{"compound": "tetragonal aluminium arsenate", "space_group": "#82", "system": "(001) biaxial strain, ε = +1%", "method": "DD-r2SCANH", "calculated band gap [eV]": 9.39}
{"compound": "wurtz-kesterite copper zinc silicon sulfide", "system": "(001) biaxial strain, ε = -0.75%", "measured": "unstrained Cu2ZnSiS4 (wurtz-stannite, Pmn21): band gap = 2.99 eV (indirect, E perpendicular to c, extrapolated to 0 K)", "method": "HSE06", "calculated band gap [eV]": 3.12}
{"compound": "zinc-blende ZnO", "measured": "band gap = 3.27 eV (zinc blende)", "method": "LDA", "calculated band gap [eV]": 0.64}
{"compound": "tetragonal Mg2ZnO3", "space_group": "#139", "system": "+0.8% [001] uniaxial strain", "method": "GLLB-SC", "calculated band gap [eV]": 4.45}